{"formula": "isolated Mo adatom on Cu(110)", "xc": "transition-state theory on r2SCAN+rVV10", "remark": "this method missed its lab check on barriers; the adatom is metastable, as it's lower once it enters or rearranges the surface; functionals disagree on its spin; the prefactor is assumed, and may be tenfold off", "adatom-surface atom exchange rate per path at 25 °C [s⁻¹]": 1.7e+08, "adatom-surface atom exchange rate per path at 100 °C [s⁻¹]": 1.1e+09, "adatom-surface atom exchange rate per path at 250 °C [s⁻¹]": 8.6e+09, "adatom-surface atom exchange rate per path at 400 °C [s⁻¹]": 2.7e+10}